First-principles data

Crystal, Space group, System, Theory, Workfunction [eV]
Zn5Pd4Hf(101) surface, No. 123, 6.0 Å thick layer, WC, 4.01
IrTi2Si2(100) surface, No. 127, 12.2 Å thick layer, N12, 3.90
InCaN, -, "(100) film, thickness t ≈ 11 Å (ordered-cell indices), Tl substitution at the outermost In sites", DFT (PBEsol), 3.26
YPd2Au8, -, "(100) film, about 7 Å thick (on the ordered crystal's own axes), with Li for the outermost Au", MVS, 3.78
ordered W0.5Mo0.5(100) surface, No. 129, 6.7 Å thick layer, HSE12s, 4.88
HfPdZn4, P4/mmm, "(101) surface, 11.5 Å film", DFT (PBEsol), 4.23
Rh2Pt, Pnma, "(100) surface, 5.4 Å film", r2SCAN meta-GGA, 4.96
Fe2LaC2(010) surface, No. 70, 8.5 Å thick layer, DFT (PBEsol), 3.41